First-principles data

O vacancy near the amorphous La2O3/amorphous HfO2 interface, 4.9 Å into the amorphous La2O3 from interface 1, at a site bonded to 4 La by DFT (r2SCAN) (remark: one site in one model; the defect moves or rebonds away from this site; not converged with the cell's size; a lower structure may be missing; the same calculation in HSE06 missed its lab check) → thermodynamic transition level ε(+2/+1) relative to the valence band maximum of amorphous La2O3 2.47 eV
V_O–N complex near the a-La2O3/a-SiO2 interface, 0.5 Å into the amorphous La2O3 from interface 1 by DFT (r2SCAN) (remark: one site in one model; the same calculation in HSE06 missed its lab check) → thermodynamic transition level ε(+1/-1) relative to the valence band maximum of amorphous La2O3 1.26 eV